According to HSE, SrCaAuSb (F4̄3m) (-0.75% [100] uniaxial strain) has a computed lowest direct band-gap energy E_dir of 0.676 eV, a strain-induced change in total energy of 0.273 meV per atom and a longitudinal stress in uniaxial tension (+) or compression (−) of -0.408 GPa.